{"compound": "WHfS₄", "space_group": "C2/m", "method": "BEEF-vdW", "density of states within about 0.4 eV of the Fermi level [states/eV per atom]": 0.519}
{"compound": "TaNbMoP₃", "space_group": "Cm", "system": "neutral vacancy on the P sublattice (VP) (next to 3 Mo, 2 Nb and 1 Ta), 36-atom supercell, referenced to the pure elements", "method": "HSE06", "remark": "doubtful: it includes the strain energy of another functional's geometry", "defect formation energy [eV]": 4.1}
{"compound": "BaGeP₂", "space_group": "I-42d", "system": "(1 1 0) face, 20.3 Å thick", "method": "LDA", "calculated smallest direct gap [eV]": 1.075}
{"compound": "ordered W₀.₆Mo₀.₄S₂", "space_group": "Cm", "system": "2D slab, 1-layer slab", "method": "r2SCAN+D3(BJ)", "mean distance to the nearest neighbour [Å]": 2.402, "height between the outermost atoms [Å]": 3.119, "lattice constant a [Å]": 3.172, "lattice constant b [Å]": 27.47}
{"compound": "TaB₂", "space_group": "P-3m1", "method": "SCAN+rVV10", "density of states within about 0.4 eV of the Fermi level [states/eV per atom]": 0.323}
{"compound": "NaZnSO₄F", "space_group": "C2/c", "system": "substitutional Se impurity at the O site (SeO) (site 2 of 2), 1 of 16 replaced", "method": "DD-RSH-CAM", "calculated widest gap near the Fermi level [eV]": 6.984, "calculated gap between filled and empty levels [eV]": 6.984}
{"compound": "La2Pd2Te", "space_group": "P4/mbm", "system": "(100) surface, 7.8 Å film", "method": "mBEEF", "remark": "doubtful: it includes the strain energy of another functional's geometry", "surface energy [J/m²]": 0.9}
{"compound": "Ag₂InGaTe₄", "space_group": "I-42m", "system": "(1 0 0) face, 6.3 Å thick", "method": "WC", "ionization potential [eV]": 4.7}
{"compound": "TiSiO₄", "space_group": "I4₁md", "method": "PBEsol", "volume [Å³ per atom]": 9}
{"compound": "ordered Hg₀.₇₅Zn₀.₂₅Te", "space_group": "R3m", "method": "HSE06", "remark": "doubtful: it includes the strain energy of another functional's geometry", "energy of formation [eV per atom]": -0.4}
{"compound": "Ti₄CrWGa₄", "space_group": "P4/m", "method": "r2SCAN", "volume [Å³ per atom]": 16}
{"compound": "LaAgOSe", "space_group": "P4/nmm", "system": "(100) surface, 10.2 Å film", "method": "r2SCAN", "calculated band gap [eV]": 1.2}
{"compound": "SrAg₂Al₂", "space_group": "P4/nmm", "method": "r2SCAN", "remark": "doubtful: the k-mesh, or the interpolation on it, may be too coarse", "lattice constant a [Å]": 4.466, "lattice constant c [Å]": 11.03}
{"compound": "ordered In₀.₅Ga₀.₅Sb", "space_group": "Pmc2₁", "system": "(1 1 0) face, 7.7 Å thick", "method": "r2SCAN+SOC", "remark": "doubtful: it includes the strain energy of another functional's geometry", "surface energy [J/m²]": 0.4}
{"compound": "Hg₆As₃PCl₄", "space_group": "P1", "method": "r2SCAN+D3(BJ)", "volume [Å³ per atom]": 28}
{"compound": "Ag₁₀Au₂AlSn₃", "space_group": "Pmm2", "system": "dopants on mutually distant sites", "method": "WC", "remark": "doubtful: it includes the strain energy of another functional's geometry", "interaction energy of the pair (negative for attraction) [eV]": 0.132}
{"compound": "Cd₂HgSe₂Te", "space_group": "P3m1", "system": "(11-20) face, 6.6 Å thick", "method": "PBEsol", "calculated band gap [eV]": 1.2}
{"compound": "AgAl₇", "space_group": "R-3m", "system": "substitutional In impurity at the Al site (InAl) (site 1 of 4), 1 of 28 replaced", "method": "LDA", "remark": "doubtful: it includes the strain energy of another functional's geometry", "substitution energy [eV]": 0.7}
{"compound": "NaCl-type LaS", "system": "neutral vacancy on the La sublattice (VLa), 32-atom supercell, S-rich conditions", "method": "r2SCAN", "defect formation energy [eV]": -2.4}
{"compound": "HgZnO2", "space_group": "R-3m", "system": "(11-20) surface, 6.4 Å film", "method": "LDA", "calculated band gap [eV]": 1.3}
{"compound": "TaNbC", "space_group": "P3m1", "method": "PET-OMAD-S (machine-learned potential)", "bulk modulus [GPa]": 209}
{"compound": "ScZrN₂", "space_group": "R-3m", "system": "substitutional C impurity at the N site (CN), 1 of 14 replaced", "method": "LDA", "density of states within about 0.4 eV of the Fermi level [states/eV per atom]": 0.228}
{"compound": "UCoAs2", "space_group": "P4/nmm", "method": "LDA", "density of states within about 0.2 eV of the Fermi level [states/eV per atom]": 1.785, "spin polarisation near the Fermi level [%]": 42.20, "largest spin moment on one atom [μB]": 0.805}
{"compound": "Sc2TiRh5B2", "space_group": "P4/mbm", "system": "C substituting for B, 1 in 8", "method": "r2SCAN+SOC", "substitution energy [eV]": 2.2}